* Ca2AuN (R-3m): DFT-HSE06 (remark: doubtful) hole mass (harmonic mean over directions) 0.234 m_e